Boltzmann equation in PET-OMat, on a structure that the potential relaxed and DFT didn't gives HgNiO2 in R-3m (temperature: 300, grain: 50) a mean lattice thermal conductivity in grains of 50 nm at 300 K by the Boltzmann equation in a learned potential of 8.53 W/(m K).